Simulation summary

formula, symmetry, case, functional, remark, calculated band gap [eV]
Bi2AlGa, #160, "(11-20) face, 11.2 Å film", HSE, -, 0.6
ZrCoZn, P-62m, -, HSE, doubtful: it relaxed to a cell whose proportions differ from the given one's by over 8%, 0.0
GaCoMo, #216, "(110) face, 5.9 Å film", HSE, -, 0.0
ZnCuBa2, #38, -, HSE, -, 0.0